RhNi2Co3 (P4/mmm) by GGA-PBEsol → magnetic moment 1.17 Bohr magnetons per atom
PdCuZn2 (Fm-3m) by r²SCAN → heat of formation -0.33 eV/atom
Cu2Co2PtNi (P4/mmm) by PET-OMat-S (machine-learned potential) → bulk modulus B_0 179 GPa
K2Li2SnTe4 (Fmm2) by MACE-MPA-0+D3(BJ) (machine-learned potential) → bulk modulus B_0 21 GPa
orpiment (diarsenic trisulfide) (P2_1/c) by PET-OMAD-S+D3(BJ) (machine-learned potential) (remark: doubtful: it relaxed to a cell whose proportions differ from the given one's by over 8%) → heat of formation -0.23 eV/atom [experimental value: formation enthalpy -85.8 kJ/mol (α, orpiment, 298.15 K)]
TaPt (P4/mmm) by LDA → mean density of states in a window of roughly ±0.2 eV centred on E_F 0.553 states/eV per atom, mean magnitude of the group velocity on the Fermi surface 6.407 10⁵ m/s
ordered CaMgAu2Al0.5Ga0.5 (C222) by AM05 → volume 20.8 Å³ per atom
ordered In0.2Ga0.8P0.8Sb0.2 (R3m), +6.75% shear strain between [11-20] and [1-100] by r2SCAN+D4+SOC → calculated E_gap 0.00 eV